Computed values

r2SCAN+rVV10 run on Na6Zn3Si3Se8S4 [I-42m] finished: formation energy from the elements = -1.0 eV per atom